First-principles data

At the DFT-r2SCAN level, F on N's site next to P on N's site in wurtzite GaN [P63mc] (charge +2, Cs symmetry, local vibrational mode: the highest of 4, in a phonon gap) shows a mode KE fraction on one nearby N of 0.34, a fractional contribution of the defect's phosphorus atom to the kinetic energy of the mode of 0.28, a kinetic energy fraction of the mode localized on a Ga neighbor at 2.18 Å from the defect P of 0.07, a kinetic energy fraction of the mode localized on a Ga neighbor at 2.20 Å from the defect P of 0.03 and a polar angle θ of the displacement relative to c (defect P) of 35 degrees.